Calculated properties

BaAgBi₀.₇₃₃P₀.₂₆₇ [P6₃/mmc], random mixed crystal by r2SCAN+rVV10 → formation energy per atom -0.80 eV/atom
AgGa(Te₀.₆₂₅S₀.₃₇₅)₂ [I-42d], random mixed crystal by r2SCAN+rVV10 → formation energy per atom -0.39 eV/atom
La2MgCu2 [P4/mbm] by r²SCAN → formation energy per atom -0.18 eV/atom
monoclinic BiBaO₃ [C2/m] by r²SCAN → formation energy per atom -2.00 eV/atom
Sc₈CN₃ [R-3m] by r²SCAN → formation energy per atom -1.22 eV/atom
Zr₂CO [C2/c] by r²SCAN → formation energy per atom -1.95 eV/atom
Ba3SrRu2O9 [C2/c] by r²SCAN → formation energy per atom -2.32 eV/atom
Ge3As2P [C2/m] by r2SCAN+rVV10 → formation energy per atom -0.04 eV/atom
ZrGe0.5Si0.5 [Pnma], random alloy by r²SCAN → formation energy per atom -0.92 eV/atom
Hg0.886Cd0.114Te [F-43m], random alloy by r2SCAN+rVV10 → formation energy per atom -0.20 eV/atom
lacunar spinel Ta₄GaSe₈ by r²SCAN → formation energy per atom -0.88 eV/atom
Ni₂LaCa [R3m] by r2SCAN+rVV10 → formation energy per atom -0.15 eV/atom
Ti₂Ba₃O₇ [Fmm2] by r²SCAN → formation energy per atom -3.33 eV/atom
Ti₀.₆₂₅Hf₀.₃₇₅O₂ [Pbca], random mixed crystal by r²SCAN → formation energy per atom -3.46 eV/atom
Ti₀.₇Mn₂.₃AlC [Pm-3m], random mixed crystal by r²SCAN → formation energy per atom -0.28 eV/atom
Ta₄SiTe₄ [Pbam] by r2SCAN+rVV10 → formation energy per atom -0.57 eV/atom